Simulation summary

Task: estimate the r²SCAN result for P incorporated on an interfacial Sc lattice site in a commensurate Al₃Sc(111)/Ti(0001) heterostructure (preferred site, one solute per 0.87 nm², interface cell of 1:4 surface cells, relative rotation 0°, strain applied to Ti -1.6% and -1.6%) (remark: an idealized interface, with no sites tried inside the Ti).
Answer: distance from the P solute to the nearest Ti atom 2.52 angstrom, distance from the P solute to the nearest Al atom 2.85 angstrom and V_Vor(P solute) 16.1 Å3